Simulation summary

La2Mo2O9 [Cmc21] was studied in r2SCAN+U, where its computed minimum direct band gap equals 2.62 eV.